Calculated properties

When the reaction (O)2Hf(NMe2)2* + H2O → (O)2Hf(NMe2)(OH)* + HNMe2 (co-reactant's ligand exchange; following O-H* + Hf(NMe2)4 → O-Hf(NMe2)3* + HNMe2 and then O-H* + O-Hf(NMe2)3* → (O)2Hf(NMe2)2* + HNMe2; the grafted Hf is bonded to four O of the surface) on hydroxylated m-HfO2(-111) (2.3 terminal OH nm⁻², 2.3 bridging OH nm⁻²) (surface supercell of 1.31 nm²) is calculated with transition-state theory on ωB97M-V//r2SCAN+rVV10 (remark: r2SCAN+rVV10 missed its lab check on barriers; the barrier may be largely the molecule's release from another site; the products lie above the transition state), the log10 of the rate constant of crossing the barrier in s⁻¹ (from the adsorbed state, 100 °C) is 1.4, the log10 of the rate constant of crossing the barrier in s⁻¹ (from the adsorbed state, 200 °C) is 3.9, the log10 of the rate constant of crossing the barrier in s⁻¹ (from the adsorbed state, 300 °C) is 5.4 and the log10 of the rate constant of crossing the barrier in s⁻¹ (from the adsorbed state, 400 °C) is 6.6.